Simulation summary

With r2SCAN+rVV10, we obtain for the reaction [C6H4N3]* + Mo(CO)6 → [C6H4N3]Mo(CO)5* + CO at a full inhibitor layer of benzotriazole (bound by benzotriazole + OH* → C6H4N3* + H2O; 3.6 per nm²) on amorphous Al₂O₃ with 7.2×10¹⁴ OH/cm² (1.11 nm² surface unit cell) (remark: one patch of a glass that a learned potential made; the slab has a lower form) a net Bader charge of the reacting N atom at the TS of -0.66 e, a net Bader charge of the reacting Mo atom at the TS of 1.46 e and a net Bader charge of the reacting C atom at the TS of 1.12 e. With harmonic transition-state theory on r2SCAN+rVV10//rev-vdW-DF2, we obtain for CH₃N(CH)CH₃(ads) → CH₃N(CH)CH₂(ads) + H(ads) on the Ir(111) surface (remark: the same calculation in rev-vdW-DF2 missed its lab check on barriers) a 200 °C forward rate constant, log10(k/s⁻¹) of 5.5, a 300 °C forward rate constant, log10(k/s⁻¹) of 6.8, a 400 °C forward rate constant, log10(k/s⁻¹) of 7.7 and a log10 of the reverse rate constant in s⁻¹ at 300 °C, per site at unit coverages of 4.2. Calculations on the point defect Bᵢ in CaF₂ (Fm-3m, #225) with DFT-HSE06 yield a minimum B–F interatomic distance in charge state +3 of 1.38 Å, a minimum B–F interatomic distance in charge state +1 of 1.44 Å, a minimum B–F interatomic distance in charge state 0 of 1.44 Å, a minimum B–F interatomic distance in charge state -1 of 1.47 Å and a minimum B–Ca interatomic distance in charge state -3 of 2.30 Å. Calculations on the reaction SiH2Cl* → SiH2* + Cl* (decomposition of an adsorbed fragment; the group's Cl moves to a surface Si atom that is three or more bonds from its site, and its Si atom bonds to a surface Si atom that is two bonds from its site) at the two atoms of one dimer (Si-SiH2Cl and Ge-Cl) on Si(001)-(2×1) with no spectator adsorbates around the reaction site (surface cell area 2.36 nm²) with RPBE//r2SCAN+rVV10 (remark: not checked against measurements) yield a ΔE_rxn, product at the best site found of -0.63 eV. Calculations on Nb_Hf-V_O in monoclinic HfO₂ (O sublattice position coordinated by 4 Hf atoms, mean separation 2.20 Å, total spin magnetization 1 μB (charge state -2), 2 μB (charge state -3), metastable state of the -3 defect) with DFT-HSE06 (remark: one charge would lose its carrier to a band; from an extrapolated curve; such barriers missed their lab check, and real ones can be far lower) yield a Marcus-theory energy barrier to electron capture, initial charge -2 of 0.20 eV. Calculations on the etch step (*Si)2(*SiI)SiI + I2(g) → (*Si)2SiI2 + *SiI2 (I2 breaking the Si-Si dimer bond) on Si(100)-(2×1):I with one I on each dimer atom (surface unit cell of 1.18 nm²) with transition-state theory on rev-vdW-DF2//r2SCAN+rVV10 (remark: r2SCAN+rVV10 missed its lab check on barriers; a lower path may exist; includes the strain of a crowded layer) yield a log10 of the reaction rate per free site (s⁻¹) from the gas at 1 Torr and 25 °C of -39.8, a log10 of the reaction rate per free site (s⁻¹) from the gas at 1 Torr and 250 °C of -21.9, a log10 of the reaction rate per free site (s⁻¹) from the gas at 1 Torr and 600 °C of -12.2, a base-10 logarithm of the forward rate constant in s⁻¹ at 25 °C, with the adsorbed state as the initial state of -34.5, a base-10 logarithm of the forward rate constant in s⁻¹ at 250 °C, with the adsorbed state as the initial state of -14.3 and a base-10 logarithm of the forward rate constant in s⁻¹ at 600 °C, with the adsorbed state as the initial state of -3.5. With r2SCAN+rVV10 + transition-state theory with a kT/h prefactor, we obtain for an unsaturated bond on a Ga atom bonded to three N atoms, close to the interface of SiO₂ on the polar faces of Al₀.₂₅Ga₀.₇₅N (0.6 Å into the Al0.25Ga0.75N from interface 1, the metal face, (0001), of Al0.25Ga0.75N against SiO2, total charge 0, reaction: Ga• + H2 → Ga-H + H) (remark: one path at one site in one model; the H2 is bound to the site; the released atom ends up bonded, not free; not checked against measurements) a log10 of the zero-point-energy-corrected forward reaction frequency in Hz (s⁻¹) at 125 °C of -0.5, a log10 of the zero-point-energy-corrected forward reaction frequency in Hz (s⁻¹) at 400 °C of 5.2, a base-10 logarithm of the reverse rate constant (s⁻¹) including zero-point energy at 125 °C of 2.2 and a base-10 logarithm of the reverse rate constant (s⁻¹) including zero-point energy at 400 °C of 6.8. With LAK on r2SCAN geometries, we obtain for an In atom (bonded to 5 O; to 6 O without the defect; 2.54 Å from the defect) at an O vacancy (charge +2; the missing O was bonded to 4 In; nearest metals In at 2.3 Å, In at 2.5 Å, In at 2.5 Å, In at 2.6 Å and In at 3.1 Å) in amorphous In₂O₃ (remark: such values missed their lab check, which had only other elements; a learned potential made the glass) a ¹¹⁵In NQCC (C_Q) of 207 MHz. With scalar-relativistic LDA, we obtain for the isolated neutral Ar–Hg diatomic system (lowest state found, referenced to the free atoms) (remark: not checked against measurements) an E_int at R = 1.3 Å of 47.79 eV, an E_int at R = 1.4 Å of 32.62 eV, an E_int at R = 1.5 Å of 22.41 eV, an E_int at R = 1.6 Å of 15.50 eV, an E_int at R = 1.8 Å of 7.569 eV and an E_int at R = 2 Å of 3.758 eV. With r2SCAN+rVV10//rev-vdW-DF2, we obtain for NH2NH adsorbed on Ru(0001) precovered with 1.9 chd per nm² (1.59 nm² cell, chd: 1,3-cyclohexadiene) (remark: the same calculation in rev-vdW-DF2 missed its lab check on clean surfaces) a reaction energy of formation from gaseous NH₃ and gaseous H₂ of 0.46 eV. Calculations on the coherent (111) twin boundary in ZnTe (F-43m, #216) (rotational twin, εzz = +3% (z normal to the twin plane), with the work term at that fixed stress included) with LDA on r2SCAN geometries yield a −eΔφ across the fault, going toward the cation face (φ = electrostatic potential) of -0.012 eV. With RPBE, we obtain for L12 Ru₃Nb (Pm-3m, #221) a lattice constant a of 3.913 Å. With HSE06 on r2SCAN geometries, we obtain for the extrinsic stacking fault (ESF) on (111) in ZnSe (F-43m, #216) (with a periodicity of 52 Å) a theoretical band gap of the perfect crystal of 2.420 eV. With r2SCAN+rVV10, we obtain for wurtzite Al0.75Sc0.25N with Ca on 4.17% of the cation sites and Hf on 4.17% of the cation sites (stress-free, one quasi-random Al32Sc12Hf2Ca2N48 cell) a volume/cation of 23.27 Å^3, a unit-cell c/a ratio of 1.535 and a mean internal coordinate u of 0.3944. With transition-state theory with Eckart tunneling on ωB97M-V//ωB97X-D3(BJ), we obtain for the gas-phase ligand exchange Ru(C2H5)Cp(CO)2 + AlCl3 → RuCpCl(CO)2 + Al(C2H5)Cl2 (remark: not checked against measurements) a common logarithm of the high-pressure limiting rate coefficient in cm³ molecule⁻¹ s⁻¹ at 100 °C of -19.3, a common logarithm of the high-pressure limiting rate coefficient in cm³ molecule⁻¹ s⁻¹ at 200 °C of -18.5, a common logarithm of the high-pressure limiting rate coefficient in cm³ molecule⁻¹ s⁻¹ at 300 °C of -18.0 and a common logarithm of the high-pressure limiting rate coefficient in cm³ molecule⁻¹ s⁻¹ at 400 °C of -17.6. With ωB97M(2)//PBE0-D3(BJ), we obtain for the gas-phase reaction RuHF2 → RuF + HF (remark: not checked against measurements; spin-orbit coupling is treated only roughly) a ΔH(298 K) of reaction of 188.8 kJ mol⁻¹. Calculations on the point defect N_O in beta-Ga₂O₃ (charge 0, spin 1/2, on the O site with 3 Ga at a mean 1.87 Å, about Cs symmetry, nucleus: Ga with 4 O at 1.83 to 1.86 Å, 3.39 Å from the atom with the most spin, mean of 2 alike) with r2SCAN on HSE06 geometries (remark: the isotropic part lacks core polarization; in a test radical the isotropic part was over 25% off the all-electron value) yield an isotropic hyperfine parameter a(⁶⁹Ga) of -7.79 MHz and a ⁶⁹Ga anisotropic hyperfine parameter b (A∥ = a + 2b) of 0.43 MHz. Calculations on a Zn atom (bonded to 5 O; to 4 O without the defect; 3.25 Å from the defect) at an O vacancy holding two H (charge +2; as one H on metal and a hydroxyl; the missing O was bonded to 1 In, 1 Ga and 2 Zn; nearest metals In at 1.8 Å, Zn at 2.0 Å, Zn at 2.2 Å, Ga at 2.4 Å and Zn at 3.6 Å) in amorphous multicomponent oxide with In, Ga and Zn cations in a mole ratio of 2:1:1 with DFT-r2SCAN (remark: not checked against measurements; a learned potential made the glass; without the cell's charged background, about 0.2 eV higher per unit of positive charge; with the core hole its sign may differ) yield an initial-state contribution to the Zn 1s binding energy shift from the average over Zn atoms in the defect-free film of 0.10 eV and a defect-induced initial-state shift in the Zn 1s binding energy of the same atom of -0.22 eV. With DFT-HSE06, we obtain for the point defect W_Ga in alpha-GaN (defect charge of +3) (remark: from a small supercell, whose images affect the defect strongly) an on-site spring constant k_min of tungsten in the most compliant direction of 47.3 eV/Å², an intermediate principal value of the onsite force-constant tensor Φii of the tungsten atom of 51.3 eV/Å² and a maximum principal value of the onsite force-constant tensor Φii of the tungsten atom of 51.3 eV/Å². Calculations on the reaction Si-N + H2S → Si-SH + H-N of one molecule with one Si-N bond in a-Si₃N₄ (activated complex at one 1.82 Å bond selected for a low-lying TS, attacked Si centre with 4 N ligands, departing N linked to 3 Si at 90° and 134° to that bond) with r2SCAN+rVV10 (remark: a learned potential made the glass; other bonds change too; the highest of 2 saddles) yield an imaginary wavenumber ν̃‡ with the spectator glass atoms fixed of 549 1/cm, a distance between the attacked Si and the leaving N of 3.22 Å, a d(Si–S) between the attacked atom and the S from the molecule of 2.43 Å, a separation of the migrating hydrogen from the molecule-derived sulfur of 1.42 Å and a distance between the leaving N and the transferred H of 1.54 Å. Calculations on an In atom (neighbours O at 2.07, 2.08, 2.09 and 2.15 Å; nearest metal Ga at 3.12 Å; 2.27 Å from the defect) at an O vacancy (charge +1; the missing O was bonded to 3 In; nearest metals In at 2.0 Å, In at 2.3 Å, In at 2.4 Å, Ga at 3.3 Å and Ga at 3.7 Å) in amorphous InGaZnO4 of low density (4.75 g/cm³) with LAK on r2SCAN geometries (remark: a learned potential made the glass; this form is never the stable one in HSE06) yield a spin-up minus spin-down s-electron count in the atomic PAW sphere of 0.018 electrons, an on-site p spin magnetisation within the PAW radius of 0.021 electrons and a d-orbital spin population in the atom's PAW sphere of 0.011 electrons. With transition-state theory on HSE06-D3(BJ)//r2SCAN+rVV10 (no better than guessing on published processes), we obtain for the initial uptake of (tert-butyl)phosphine with no inhibitor on bare Si(100), with buckled dimers (p(2×2)) versus dried amorphous SiO2, with strained, exposed Si and 1.4 free OH per nm² (precursor pressure of 10 Pa) (remark: r2SCAN+rVV10 missed its lab check on sticking probabilities; first steps on ideal surfaces, not a film's selectivity; one patch of a glass that a learned potential made; the limits are for a further step that takes 1 s or no time; the slab has a lower form; this approach missed its lab check on selectivity; uptake on bare Si may be too low) a lower limit of the log10 uptake rate ratio (bare Si to dried SiO₂) at 400 °C of 1.8, a lower limit of the log10 uptake rate ratio (bare Si to dried SiO₂) at 500 °C of 0.1, a lower limit of the log10 uptake rate ratio (bare Si to dried SiO₂) at 600 °C of -1.0, a log10 uptake rate ratio (bare Si over dried SiO₂, 400 °C, upper bound) of 6.6, a log10 uptake rate ratio (bare Si over dried SiO₂, 500 °C, upper bound) of 8.2 and a log10 uptake rate ratio (bare Si over dried SiO₂, 600 °C, upper bound) of 9.2. Calculations on h-BN-like Zn₀.₆₇Mg₀.₃₃O with 2.08% Ge and 2.08% compensating vacancies on the cation sublattice, constrained to be planar (fully relaxed Zn₃₀Mg₁₆GeO₄₈ supercell, one special quasi-random structure) with HSE06 on r2SCAN+rVV10 geometries (remark: not checked against measurements) yield an E_VBM − E_VBM(wurtzite), aligned at the anions of -0.03 eV and a lowest unoccupied level relative to that of the wurtzite phase, aligned at the anions of 0.11 eV. With r2SCAN+rVV10, we obtain for the reaction OH(surface) + HF(g) → F(surface) + H2O(g) on hydroxylated rutile SnO2(110), with 4.7 terminal OH and 4.7 bridging OH per nm², after replacing 0.8 OH per nm² by F (surface unit cell of 1.29 nm²) (remark: not checked against measurements; sensitive to the slab's thickness) an integral reaction energy at this coverage, averaged from zero coverage of -0.23 eV. With HSE06 on r2SCAN+rVV10 geometries, we obtain for the polar Pca2₁ phase of ZrO₂ with 9.38 cat.% Ni and compensating vacancies on 4.69% of O sites (zero stress, single Zr₂₉Ni₃O₆₁ SQS, homogeneous polarization switching via Pbcm, O ions crossing the cation planes) (remark: not checked against measurements) an energy barrier for polarization reversal of 168.6 meV per formula unit. Calculations on CCCCC* dissociation into CCCC* and C* on the Si-terminated CoSi₂(111) surface with rev-vdW-DF2 (remark: the surface itself rearranges; the barrier may be far too high, as the path may not begin at the reactant's lowest pose) yield a stretched C–C distance of the dissociating bond in the transition state of 2.32 Å, a magnitude of the imaginary vibrational wavenumber at the saddle point, slab kept rigid of 290 1/cm, a net adsorbate charge at the transition state from Bader analysis of -4.62 e and a ZPE(TS) − ZPE(reactant state) of -0.05 eV. With PBEsol (partly with r2SCAN force constants) + T-matrix and Boltzmann transport, we obtain for the point defect Cu_C in diamond (C) (defect charge -1, spin moment 2 μB, concentration 1·10²⁰ cm⁻³, neglecting scattering by free electrons and holes) (remark: the same calculation in r2SCAN missed its lab check on dopants that give free carriers; leaves out scattering by the defect's spin or reorientation; rough, as its spin state depends on the k-points) a lattice thermal conductivity κL at 300 K for a boundary mean free path of 20 nm of 60.6 W m⁻¹ K⁻¹, a lattice thermal conductivity κL at 300 K for a boundary mean free path of 100 nm of 147 W m⁻¹ K⁻¹ and a lattice thermal conductivity κL at 300 K for a boundary mean free path of 1000 nm of 243 W m⁻¹ K⁻¹. Calculations on gaseous Ta(SH)⁺ (quartet, cation of: (sulfanyl)tantalum) with ωB97X-D3(BJ) yield a Ta-S internuclear distance of 2.252 Å. Calculations on an Al atom (bonded to 4 O at 1.79 to 1.82 Å; 2.7 Å into the amorphous Al2O3 from the electrode's outer plane) in a stack of amorphous Al2O3 between TiN(001) electrodes with r2SCAN ΔSCF (remark: atoms' shifts narrowly missed their lab check; one small model of the interface; the stack has a lower, rebuilt form; the oxide's binding energies are probably too high) yield an Al 2p BE (vs. EF, calibrated to one measured line) of 76.10 eV. Calculations on the gas-phase reaction SiMe3(iPr) → SiMe3 + iPr with r2SCAN-D4//PBE0-D3(BJ) yield a reaction enthalpy for bond cleavage at 298 K of 316.4 kJ mol⁻¹. With PBE0-D3(BJ)//ωB97X-D3(BJ), we obtain for the gas-phase dissociative ionization e⁻ + Sb(CF3)Cl2 → SbCl2 + CF3⁺ + 2 e⁻ (remark: not checked against measurements) a 0 K thermochemical threshold energy of 11.22 eV. With r2SCAN+rVV10, we obtain for the reaction Hf(OCH3)* + F* + CH3OH(g) → Hf(OCH3)2* + HF(g) at a top Hf atom (originally bonded to 6 F) on amorphous HfF4 (1.39 nm² cell) (remark: not checked against measurements; one site of one small amorphous model) a reaction energy of the ligand uptake step of 0.07 eV.